Formula & Symmetry & Case & Theory & Remark & Result \\
\hline
NiFe & Pmma & (001) surface, 4.3 Å film & r2SCAN meta-GGA & - & electronic density of states near the Fermi level (within about 0.2 eV) 0.604 states/eV per atom; spin polarization near the Fermi level -48.97 %; maximum atom-resolved spin moment 3.153 μB \\
HfSSe & P3m1 & sheet, 2 layers & PBE+D3(BJ) & - & theoretical VBM–CBM gap 0.64 eV \\
Ni2CoSi6 & C2/m, no. 12 & neutral Co vacancy defect (Vac_Co), 36-atom supercell & DFT (PBEsol) & - & electronic density of states near the Fermi level (within about 0.4 eV) 0.264 states/eV per atom \\
ordered InSe0.5S0.5 & P-3m1, no. 164 & ultrathin sheet, 3-layer & HSE06 hybrid DFT & - & theoretical min. direct gap 1.837 eV \\
Ga2NAs & R3m & (11-20) surface, 5.4 Å film & DFT-LDA & doubtful: it includes the strain energy of another functional's geometry & surface energy σ 0.66 J m⁻² \\
TaSrNO2 & C2/m, no. 12 & neutral O vacancy defect (Vac_O) (site 4 of 4), 40-atom supercell, elemental reference states & MACE-MPA-0 (machine-learned potential) & - & ΔEf 5.85 eV \\
SnZnHgSeS3 & P1, no. 1 & - & DFT (PBEsol) & - & mh* (harmonic average over directions) 0.322 m0; mixing enthalpy with respect to I-4 HgZnSnS4 and I-4 HgZnSnSe4 1.137 meV atom⁻¹ \\
(010)-oriented Ga2InSb3 surface & Imm2, no. 44 & t_film = 6.7 Å & PET-MAD-S 1.6 (machine-learned potential) & - & surface energy σ 0.55 J m⁻² \\
(010)-oriented AlGaLi2O4 surface & C2/m, no. 12 & t_film = 7.1 Å & DFT (PBEsol) & - & E_vac − E_CBM 3.15 eV \\
(11-20)-oriented ordered Sc0.5Al0.5N surface & R-3m, no. 166 & t_film = 7.6 Å & DFT (PBE) & - & E_vac − E_VBM 3.69 eV \\
L12 Pd3Fe & Pm-3m & Cr substituting for Fe, 1 in 8 & DFT (PBE) & - & unit-cell edge length a 3.891 Å; average distance from the dopant site to its 12 nearest neighbors 2.766 Å; relative change in volume per atom 0.317 % \\
(10-10)-oriented CdPbSSe surface & P63mc, no. 186 & t_film = 10.7 Å & HSE06@PBE & - & theoretical VBM–CBM gap 2.13 eV \\
(110)-oriented B2 AgMg surface & Pm-3m, no. 221 & t_film = 13.9 Å & r2SCAN meta-GGA & - & work function 4.10 eV \\
MgCdSn2Si4O12 & C2 & - & r2SCAN meta-GGA & - & cell volume per atom 12.3 Å^3/atom \\
ordered MoSe0.5Te1.5 & Pm, no. 6 & - & PBE+D3(BJ) & - & E_f -0.32 eV atom⁻¹ \\
willemite-II Si3N4 & - & Al dopant on a Si site (Al_Si), 8.33% Al doping & DFT (PBEsol) & - & total spin magnetic moment of the cell 1 μB; maximum atom-resolved spin moment 0.060 μB \\